Simulation summary

| compound | symmetry | functional | remark | excess enthalpy over a mechanical mixture of I-42d Mg2SSe and I-42d Zn2SSe [meV atom⁻¹] |
|---|---|---|---|---|
| MgZn3S2Se2 | C2 | PBEsol+D3(BJ) | doubtful: it includes the strain energy of another functional's geometry | 10.22 |
| Mg3ZnS2Se2 | C2 | PBEsol+D3(BJ) | doubtful: it includes the strain energy of another functional's geometry | 10.21 |